Task: estimate the B3LYP-D4/C-PCM result for the first transition state in the aqueous cleavage of the Si-O bond of Si(OH)2-O in the ring Si(OH)2O(SiH2O) (a cluster model of strained SiO2) by OH⁻ with N(CH3)4⁺ (3 further explicit waters, etchant at 1 mol/L, its parts already together, associative path; at this point: Si-O forms and 2 H transfers).
Answer: Si-O distance (bond to the leaving group) 1.827 Å, magnitude of the imaginary frequency 904 cm-1, Si-O distance (forming bond) 1.918 Å and angle between the forming bond and the bond to the leaving group 169 degrees

Task: estimate the RPBE on r2SCAN geometries result for the point defect Cr_i in TiTaN2 (space group I4_1/amd) (atomically ordered alloy) (remark: not checked against measurements).
Answer: solution energy (against bulk Cr) 5.99 eV

Q: What does rev-vdW-DF2 give for AlH(CH3)2 on the CH3CH(CH3)O-modified Al3Ti(110) slab (aluminum termination, initial CH3CH(CH3)O surface density 3.6 per nm²) (supercell area of 1.4 nm²) (remark: this method missed its lab check on clean surfaces; the layer rearranges into a higher form than its reference, and a lower one may exist; an adsorbed state may be short-lived)?
A: The adsorption energy (negative if bound) is -0.73 eV.

Task: estimate the r2SCAN+rVV10//rev-vdW-DF2 result for the reaction Mo(acac)* + O* → Mo* + CH3C(O)2CHC(CH3)O* on Mo(111) (acac: acetylacetonate) (remark: this method puts whole depositions too far uphill).
Answer: reaction energy (each species adsorbed separately) 0.67 eV

Task: estimate the transition-state theory with Eckart tunneling on ωB97M-V//ωB97X-D3(BJ) result for the gas-phase protolysis MnCp2 + CH3CH2OH → Mn(CH3CH2O)Cp + CpH (remark: this method missed its lab check on rates; a ground state's spin is unsure).
Answer: log10 of the rate constant in cm³ molecule⁻¹ s⁻¹ (100 °C, high-pressure limit) -19.1, log10 of the rate constant in cm³ molecule⁻¹ s⁻¹ (200 °C, high-pressure limit) -18.2, log10 of the rate constant in cm³ molecule⁻¹ s⁻¹ (300 °C, high-pressure limit) -17.6 and log10 of the rate constant in cm³ molecule⁻¹ s⁻¹ (400 °C, high-pressure limit) -17.1

Q: What does r2SCAN give for Be on In's site next to P on In's site in zinc-blende InP (space group F-43m) (charge -1, Cs symmetry, local vibrational mode: the 11th highest of 13 found about its light atoms, in a phonon gap) (remark: its lab check passed, but had no case like this; further local modes may be missing; the cell may be too small)?
A: The harmonic wavenumber is 236 cm-1.

Task: estimate the r2SCAN+rVV10 result for the band of the bend of OH bonded to Al (mixed with the symmetric Al-O stretch of OH bonded to Al; skeletal bend at Al bonded to four O; the higher in wavenumber of 2 such; one mode per cell) at the reacting site before the step Al-O-H* + HfCl4 → Al-O-HfCl3* + HCl (earlier: AlMe3 monomer binds at O-H and loses Me as CH4, then H2O replaces the grafted group's Me with OH, releasing CH4 (twice)) on α-cristobalite SiO2(101) slab bearing 4.9 single silanols (≡Si-OH) per square nanometer of surface (1.6 nm² surface cell) (remark: less sure, as it couples to atoms that were held).
Answer: share of the named motion in the band 33 %

Q: What does PBEsol give for a germanium adatom on palladium (111) (remark: the same calculation in r2SCAN+rVV10 missed its lab check on barriers)?
A: The hopping diffusion barrier in the easiest direction is 0.217 eV.

Task: estimate the r2SCAN+rVV10 result for polar orthorhombic (Pca21) ZrO2 with Be on 3.12% of the cation sites and compensating vacancies on 1.56% of the O sites ((111) film at 0% biaxial strain, one quasi-random Zr31BeO63 cell, uniform polarization reversal with the polar and spacer layers swapping roles) (remark: not checked against measurements).
Answer: switching barrier 26.0 meV per formula unit, energy of the reversed state relative to the start, with the dopants left in place -5.1 meV per formula unit, spontaneous polarization (half the charge switched along c) 46.8 μC/cm² and spontaneous polarization (normal to the film) 27.4 μC/cm²

Q: What does ωB97X-D3(BJ) give for the transition state of the gas-phase ligand exchange Sc(Me-amd)Cp2 + Si2H6 → ScHCp2 + CH3NC(CH3)N(CH3)SiH2SiH3 (singlet path, step 2 of 2; Me-amd: N,N'-dimethylacetamidinate)?
A: The Sc-N distance (bond that the reaction breaks) is 2.19 Å, the Sc-N Mayer bond order (bond that the reaction breaks) is 0.54, the Si-H distance (bond that the reaction breaks) is 1.57 Å, the Si-H Mayer bond order (bond that the reaction breaks) is 0.55, the Sc-H distance (bond that the reaction forms) is 1.94 Å and the Sc-H Mayer bond order (bond that the reaction forms) is 0.36.

Q: What does RPBE//rev-vdW-DF2 give for Ru(CO)5 adsorbed on Al-terminated RuAl(100) precovered with 3.1 CH3CH(CH2)CH3 per nm² (1.61 nm² cell) (remark: the same calculation in rev-vdW-DF2 missed its lab check on clean surfaces)?
A: The adsorption energy (negative if bound) is 0.92 eV and the change in adsorption energy from the clean surface (positive if weaker) is 1.32 eV.

Task: estimate the r2SCAN+rVV10 result for a 6-layer stack of BN in Ab Bc Ca Bc Ab Bc stacking (bottom-up stacking notation, uppercase anions) (remark: not checked against measurements).
Answer: share of the valence band maximum on layer 6 from the bottom 0.00 %, conduction band minimum relative to the vacuum above (at M) -1.250 eV, share of the conduction band minimum on layer 1 from the bottom 5 %, share of the conduction band minimum on layer 2 from the bottom 16 %, share of the conduction band minimum on layer 3 from the bottom 49 % and share of the conduction band minimum on layer 4 from the bottom 20 %

Task: estimate the harmonic transition-state theory on rev-vdW-DF2 result for the transformation of C6H6* into CHCHCHCHCHCH* on iridium (100) (remark: this method missed its lab check on barriers).
Answer: log10 of the forward rate constant in s⁻¹ (200 °C) -2.9, log10 of the forward rate constant in s⁻¹ (300 °C) -0.2, log10 of the forward rate constant in s⁻¹ (400 °C) 1.7, log10 of the backward rate constant in s⁻¹ (300 °C) 2.0 and log10 of the reaction probability per collision from the gas (300 °C) 0.0

Q: What does detailed balance with unit sticking on rev-vdW-DF2 give for the SiH3CH3–TiSi2(131) adsorption system (Strukturbericht C54 substrate, Si/Ti termination, Miller indices in the a < b < c setting) (remark: this method missed its lab check on binding energies)?
A: The log10 of the desorption rate constant in s⁻¹ (200 °C) is 4.2, the log10 of the desorption rate constant in s⁻¹ (300 °C) is 6.3 and the log10 of the desorption rate constant in s⁻¹ (400 °C) is 7.7.

Task: estimate the optB86b-vdW on r2SCAN geometries result for Mg migration by the vacancy mechanism in ZrSi2 (space group Cmcm) (on Si's site, paired with a vacancy of Si, axes c < a < b, rich limits set by the pure elements or spontaneous vacancies, ignoring other compounds) (remark: the same calculation in r2SCAN missed its lab check; diffusion in real samples may be far faster).
Answer: activation energy of diffusion with equilibrium vacancies (Zr-rich) 1.16 eV and activation energy of diffusion with equilibrium vacancies (Si-rich) 2.17 eV

Q: What does HSE06 ΔSCF on r2SCAN+rVV10 geometries give for an Al atom (in C2H6Al; bonded to 2 C, and to 2 O of the surface) of the adsorbed product of the step O-H* + AlMe3 → O-AlMe2* + CH4 on hydroxyl-covered (0001) face of alpha-Al2O3 bearing 15.3 bridged OH groups per square nanometre (surface coverage 0.73 nm⁻²) (remark: not checked against measurements; the product may have lower forms)?
A: The core-level Al 2p3/2 binding-energy shift (relative to Al bonded to 3 C in gaseous AlMe3) is -2.10 eV.